With harmonic transition-state theory on RPBE//rev-vdW-DF2, we obtain for the bond scission of adsorbed MoO(CH3)Cl2 that gives MoO(CH3)Cl* and Cl* on molybdenum (110) (remark: a bond is so stretched that an adsorbate may be little more than its pieces) a log10 of the forward rate constant in s⁻¹ (200 °C) of 10.7, a log10 of the forward rate constant in s⁻¹ (300 °C) of 11.0 and a log10 of the forward rate constant in s⁻¹ (400 °C) of 11.2. Calculations on AlF* + H* → Al* + HF* on the Rh(211) surface with harmonic transition-state theory on rev-vdW-DF2 (remark: this method missed its lab check on barriers) yield a log10 of the forward rate constant in s⁻¹ (200 °C, per site at unit coverages) of -7.4, a log10 of the forward rate constant in s⁻¹ (300 °C, per site at unit coverages) of -3.7, a log10 of the forward rate constant in s⁻¹ (400 °C, per site at unit coverages) of -1.2 and a log10 of the backward rate constant in s⁻¹ (300 °C, per site at unit coverages) of 12.5. Calculations on dissociation of adsorbed SiClI2 into adsorbed SiI2 and an adsorbed Cl atom on Si-terminated PtSi(011) (axes b < a < c) with harmonic transition-state theory on rev-vdW-DF2 (remark: this method missed its lab check on barriers; a bond is so stretched that an adsorbate may be little more than its pieces; an earlier saddle may be higher; further bonds break past the saddle) yield a log10 of the forward rate constant in s⁻¹ (200 °C) of 12.1, a log10 of the forward rate constant in s⁻¹ (300 °C) of 12.2 and a log10 of the forward rate constant in s⁻¹ (400 °C) of 12.2. With harmonic transition-state theory on rev-vdW-DF2, we obtain for the reaction Ru(C6H6)(chd)* → Ru(cyclo[CCHCHCHCHCH])(chd)* + H* on Ru(0001) precovered with 5.0 O per nm² (1.59 nm² cell, chd: 1,3-cyclohexadiene) (remark: this method missed its lab check on clean surfaces' barriers; may be too fast, as any rise to the separated fragments isn't counted) a log10 of the forward rate constant in s⁻¹ (200 °C) of 8.4, a log10 of the forward rate constant in s⁻¹ (300 °C) of 9.2 and a log10 of the forward rate constant in s⁻¹ (400 °C) of 9.8. Calculations on the reaction Al(CH2CHCH2)(N(CH3)2)* → Al(N(CH3)2)* + CH2CHCH2* on Al/Rh-terminated RhAl(110) with harmonic transition-state theory on optB88-vdW//rev-vdW-DF2 (remark: the same calculation in rev-vdW-DF2 missed its lab check on barriers) yield a log10 of the forward rate constant in s⁻¹ (200 °C) of 6.6, a log10 of the forward rate constant in s⁻¹ (300 °C) of 8.0, a log10 of the forward rate constant in s⁻¹ (400 °C) of 8.9 and a log10 of the backward rate constant in s⁻¹ (300 °C, per site at unit coverages) of 6.5. Calculations on CH2NH(ads) → CH2(ads) + NH(ads) on mixed-terminated (Co/Si) CoSi(100) with harmonic transition-state theory on rev-vdW-DF2 (remark: this method missed its lab check on barriers) yield a log10 of the forward rate constant in s⁻¹ (200 °C) of -0.9, a log10 of the forward rate constant in s⁻¹ (300 °C) of 1.6, a log10 of the forward rate constant in s⁻¹ (400 °C) of 3.4, a log10 of the backward rate constant in s⁻¹ (300 °C, per site at unit coverages) of 3.4 and a log10 of the reaction probability per collision from the gas (300 °C) of -0.1. With harmonic transition-state theory on r2SCAN+rVV10//rev-vdW-DF2, we obtain for the dissociation step *SiCl(CH3)2 → *SiClCH3 + *CH3 on the (111) facet of Ni (remark: the same calculation in rev-vdW-DF2 missed its lab check on barriers) a log10 of the forward rate constant in s⁻¹ (200 °C) of 7.2, a log10 of the forward rate constant in s⁻¹ (300 °C) of 8.1, a log10 of the forward rate constant in s⁻¹ (400 °C) of 8.7 and a log10 of the backward rate constant in s⁻¹ (300 °C, per site at unit coverages) of 6.8. Calculations on the elementary step Co(CH3N(CH3)CH2CHN(CH3)CH3)_ad → Co_ad + CH3N(CH3)CH2CHN(CH3)CH3_ad on silicon-terminated CoSi2(111) with harmonic transition-state theory on optB88-vdW//rev-vdW-DF2 (remark: the same calculation in rev-vdW-DF2 missed its lab check on barriers) yield a log10 of the forward rate constant in s⁻¹ (200 °C) of 5.1, a log10 of the forward rate constant in s⁻¹ (300 °C) of 6.6, a log10 of the forward rate constant in s⁻¹ (400 °C) of 7.7 and a log10 of the backward rate constant in s⁻¹ (300 °C, per site at unit coverages) of 10.2. Calculations on the reaction NiI* → Ni* + I* on Ni-terminated δ-Ni2Si(100) (axes b < a < c) with harmonic transition-state theory on rev-vdW-DF2 (remark: this method missed its lab check on barriers; no saddle was found on the path) yield a log10 of the forward rate constant in s⁻¹ (200 °C) of 6.2, a log10 of the forward rate constant in s⁻¹ (300 °C) of 7.5, a log10 of the forward rate constant in s⁻¹ (400 °C) of 8.5 and a log10 of the backward rate constant in s⁻¹ (300 °C, per site at unit coverages) of 9.6. With harmonic transition-state theory on rev-vdW-DF2, we obtain for the reaction CO* → C* + O* on Si-terminated IrSi(011) (axes b < a < c) (remark: this method missed its lab check on barriers) a log10 of the forward rate constant in s⁻¹ (200 °C) of -13.0, a log10 of the forward rate constant in s⁻¹ (300 °C) of -8.5, a log10 of the forward rate constant in s⁻¹ (400 °C) of -5.4, a log10 of the backward rate constant in s⁻¹ (300 °C, per site at unit coverages) of 7.6 and a log10 of the reaction probability per collision from the gas (300 °C) of -12.1. With harmonic transition-state theory on RPBE//rev-vdW-DF2, we obtain for SiH2CH3* → CH3* + SiH2* on the Si-terminated (10-11) surface of hexagonal MoSi2 (remark: the barrier may be far too high, as the path may not begin at the reactant's lowest pose) a log10 of the forward rate constant in s⁻¹ (200 °C) of 2.8, a log10 of the forward rate constant in s⁻¹ (300 °C) of 4.5, a log10 of the forward rate constant in s⁻¹ (400 °C) of 5.6 and a log10 of the backward rate constant in s⁻¹ (300 °C, per site at unit coverages) of 3.2. Calculations on SiHF3* → SiF3* + H* on C49 TiSi2(021) (Si-terminated, a < c < b setting) with harmonic transition-state theory on RPBE//rev-vdW-DF2 (remark: the saddle is mainly another motion than the bond's breaking) yield a log10 of the forward rate constant in s⁻¹ (200 °C) of 6.4, a log10 of the forward rate constant in s⁻¹ (300 °C) of 7.3, a log10 of the forward rate constant in s⁻¹ (400 °C) of 7.9, a log10 of the backward rate constant in s⁻¹ (300 °C, per site at unit coverages) of 4.1 and a log10 of the reaction probability per collision from the gas (300 °C) of -8.6. Calculations on the reaction Ti(CH3CH(CH3)O)4(NH3)* → Ti(CH3CH(CH3)O)4* + NH3* on N/Ti-terminated TiN(100) with harmonic transition-state theory on r2SCAN+rVV10//rev-vdW-DF2 (remark: the same calculation in rev-vdW-DF2 missed its lab check on barriers; no saddle was found on the path) yield a log10 of the forward rate constant in s⁻¹ (200 °C) of 12.1, a log10 of the forward rate constant in s⁻¹ (300 °C) of 13.0, a log10 of the forward rate constant in s⁻¹ (400 °C) of 13.1 and a log10 of the backward rate constant in s⁻¹ (300 °C, per site at unit coverages) of 8.9. Calculations on the reaction Rh(acac)(CO)2* → Rh(acac)(CO)* + CO* on Si-terminated MnP-type RhSi(011) (axes b < a < c) (acac: acetylacetonate) with harmonic transition-state theory on rev-vdW-DF2 (remark: this method missed its lab check on barriers; a lower path, on which other bonds change too, may exist) yield a log10 of the forward rate constant in s⁻¹ (200 °C) of 3.3, a log10 of the forward rate constant in s⁻¹ (300 °C) of 5.0, a log10 of the forward rate constant in s⁻¹ (400 °C) of 6.2, a log10 of the backward rate constant in s⁻¹ (300 °C, per site at unit coverages) of 2.2 and a log10 of the reaction probability per collision from the gas (300 °C) of 0.0. With harmonic transition-state theory on RPBE//rev-vdW-DF2, we obtain for SiH2I* → SiH2* + I* on the Ni/Si-terminated NiSi(010) surface (lattice parameters b < a < c) a log10 of the forward rate constant in s⁻¹ (200 °C) of 10.2, a log10 of the forward rate constant in s⁻¹ (300 °C) of 10.6, a log10 of the forward rate constant in s⁻¹ (400 °C) of 10.8 and a log10 of the backward rate constant in s⁻¹ (300 °C, per site at unit coverages) of 4.2. Calculations on the reaction chd* → cyclo[CH2CHCHCHCHCH]* + H* on Al-terminated γ-TiAl(110) (chd: 1,3-cyclohexadiene) with harmonic transition-state theory on r2SCAN+rVV10//rev-vdW-DF2 (remark: the same calculation in rev-vdW-DF2 missed its lab check on barriers; the slab's lower magnetic state isn't used) yield a log10 of the forward rate constant in s⁻¹ (200 °C) of 5.3, a log10 of the forward rate constant in s⁻¹ (300 °C) of 6.5, a log10 of the forward rate constant in s⁻¹ (400 °C) of 7.3, a log10 of the backward rate constant in s⁻¹ (300 °C, per site at unit coverages) of 3.6 and a log10 of the reaction probability per collision from the gas (300 °C) of -4.0. Calculations on the elementary step MoO(OH)Cl* → MoO(OH)* + Cl* on β-Mo2N(001) (Mo/N termination) with harmonic transition-state theory on rev-vdW-DF2 (remark: this method missed its lab check on barriers) yield a log10 of the forward rate constant in s⁻¹ (200 °C) of 10.8, a log10 of the forward rate constant in s⁻¹ (300 °C) of 11.1, a log10 of the forward rate constant in s⁻¹ (400 °C) of 11.3 and a log10 of the backward rate constant in s⁻¹ (300 °C, per site at unit coverages) of 8.3. With harmonic transition-state theory on r2SCAN+rVV10//rev-vdW-DF2, we obtain for Cl atom transfer from adsorbed SiClN(CH3)2 to the Si-terminated Mo5Si3(110) surface, leaving SiN(CH3)2* (remark: the same calculation in rev-vdW-DF2 missed its lab check on barriers) a log10 of the forward rate constant in s⁻¹ (200 °C) of 6.4, a log10 of the forward rate constant in s⁻¹ (300 °C) of 7.5, a log10 of the forward rate constant in s⁻¹ (400 °C) of 8.3 and a log10 of the backward rate constant in s⁻¹ (300 °C, per site at unit coverages) of 2.7. Calculations on the reaction CNC(CH3)NCHO* → CHNC(CH3)NC* + O* on Ir(111) with harmonic transition-state theory on r2SCAN+rVV10//rev-vdW-DF2 (remark: the same calculation in rev-vdW-DF2 missed its lab check on barriers) yield a log10 of the forward rate constant in s⁻¹ (200 °C) of 1.5, a log10 of the forward rate constant in s⁻¹ (300 °C) of 3.5, a log10 of the forward rate constant in s⁻¹ (400 °C) of 4.8 and a log10 of the backward rate constant in s⁻¹ (300 °C, per site at unit coverages) of 4.5. Calculations on Al(CH2CHCH2)(C2H5)2(ads) → Al(CH2CHCH2)(C2H5)(ads) + C2H5(ads) on mixed-terminated (Al/Co) CoAl(110) with harmonic transition-state theory on rev-vdW-DF2 (remark: this method missed its lab check on barriers; a bond is so stretched that an adsorbate may be little more than its pieces; close to its periodic image, so may depend on the cell's size; the barrier may be far too high, as the path may not begin at the reactant's lowest pose; the path may not begin at the reactant's pose) yield a log10 of the forward rate constant in s⁻¹ (200 °C) of 7.9, a log10 of the forward rate constant in s⁻¹ (300 °C) of 8.4 and a log10 of the forward rate constant in s⁻¹ (400 °C) of 8.8. With harmonic transition-state theory on r2SCAN+rVV10//rev-vdW-DF2, we obtain for H atom transfer from adsorbed AlH2F to the Al-terminated RuAl(100) surface, leaving AlHF* (remark: the same calculation in rev-vdW-DF2 missed its lab check on barriers) a log10 of the forward rate constant in s⁻¹ (200 °C) of 0.2, a log10 of the forward rate constant in s⁻¹ (300 °C) of 2.6, a log10 of the forward rate constant in s⁻¹ (400 °C) of 4.2, a log10 of the backward rate constant in s⁻¹ (300 °C, per site at unit coverages) of 9.4 and a log10 of the reaction probability per collision from the gas (300 °C) of 0.0. With harmonic transition-state theory on r2SCAN+rVV10//rev-vdW-DF2, we obtain for the reaction Al(dmap)(CH3)* → Al(dmap)* + CH3* on Cu(111) (dmap: 1-dimethylamino-2-propoxide) (remark: the same calculation in rev-vdW-DF2 missed its lab check on barriers) a log10 of the forward rate constant in s⁻¹ (200 °C) of 5.2, a log10 of the forward rate constant in s⁻¹ (300 °C) of 6.5, a log10 of the forward rate constant in s⁻¹ (400 °C) of 7.5 and a log10 of the backward rate constant in s⁻¹ (300 °C, per site at unit coverages) of 9.2. With harmonic transition-state theory on rev-vdW-DF2, we obtain for the reaction Ni(C2H5)Cl* + H* → NiCl* + C2H6* on Al/Ni-terminated NiAl(110) (remark: this method missed its lab check on barriers; the saddle is only one stage's, and another may be higher; DFT didn't follow the whole path) a log10 of the forward rate constant in s⁻¹ (200 °C, per site at unit coverages) of 9.2, a log10 of the forward rate constant in s⁻¹ (300 °C, per site at unit coverages) of 9.9, a log10 of the forward rate constant in s⁻¹ (400 °C, per site at unit coverages) of 10.4 and a log10 of the backward rate constant in s⁻¹ (300 °C, per site at unit coverages) of 7.7. Calculations on the surface reaction MoO(OH)Br2_ads → MoOBr2_ads + OH_ads on Mo3Si(110), Si termination with harmonic transition-state theory on r2SCAN+rVV10//rev-vdW-DF2 (remark: the same calculation in rev-vdW-DF2 missed its lab check on barriers) yield a log10 of the forward rate constant in s⁻¹ (200 °C) of 9.1, a log10 of the forward rate constant in s⁻¹ (300 °C) of 9.8, a log10 of the forward rate constant in s⁻¹ (400 °C) of 10.4 and a log10 of the backward rate constant in s⁻¹ (300 °C, per site at unit coverages) of 8.8. Calculations on Al–acac cleavage in Al(CH3CH(CH2)CH3)2(acac)* yielding Al(CH3CH(CH2)CH3)2* + acac* on the Al/Ir-terminated IrAl(110) slab (acac: acetylacetonate) with harmonic transition-state theory on optB88-vdW//rev-vdW-DF2 (remark: the same calculation in rev-vdW-DF2 missed its lab check on barriers; an earlier saddle may be higher; no saddle, and the path may rise further) yield a log10 of the forward rate constant in s⁻¹ (200 °C) of 7.9, a log10 of the forward rate constant in s⁻¹ (300 °C) of 8.7, a log10 of the forward rate constant in s⁻¹ (400 °C) of 9.3, a log10 of the backward rate constant in s⁻¹ (300 °C, per site at unit coverages) of 9.3 and a log10 of the reaction probability per collision from the gas (300 °C) of 0.0. Calculations on the reaction Ru(acac)2(CO)* → Ru(acac)(CO)* + acac* on Ru/Si-terminated CsCl-type RuSi(110) (acac: acetylacetonate) with harmonic transition-state theory on r2SCAN+rVV10//rev-vdW-DF2 (remark: the same calculation in rev-vdW-DF2 missed its lab check on barriers) yield a log10 of the forward rate constant in s⁻¹ (200 °C) of 7.6, a log10 of the forward rate constant in s⁻¹ (300 °C) of 8.5, a log10 of the forward rate constant in s⁻¹ (400 °C) of 9.1 and a log10 of the backward rate constant in s⁻¹ (300 °C, per site at unit coverages) of 5.8. Calculations on the reaction Pt(CH3)3* → Pt(CH3)2* + CH3* on Pt(111) with harmonic transition-state theory on rev-vdW-DF2 (remark: this method missed its lab check on barriers) yield a log10 of the forward rate constant in s⁻¹ (200 °C) of 6.1, a log10 of the forward rate constant in s⁻¹ (300 °C) of 7.2, a log10 of the forward rate constant in s⁻¹ (400 °C) of 8.0 and a log10 of the backward rate constant in s⁻¹ (300 °C, per site at unit coverages) of 4.1. With harmonic transition-state theory on rev-vdW-DF2, we obtain for the reaction Al(C2H5)2(dmap)* → Al(C2H5)(dmap)* + C2H5* on Al-terminated θ-CuAl2(001) (dmap: 1-dimethylamino-2-propoxide) (remark: this method missed its lab check on barriers; the barrier may be far too high, as the path may not begin at the reactant's lowest pose) a log10 of the forward rate constant in s⁻¹ (200 °C) of 2.7, a log10 of the forward rate constant in s⁻¹ (300 °C) of 4.5, a log10 of the forward rate constant in s⁻¹ (400 °C) of 5.7, a log10 of the backward rate constant in s⁻¹ (300 °C, per site at unit coverages) of 2.4 and a log10 of the reaction probability per collision from the gas (300 °C) of -0.1.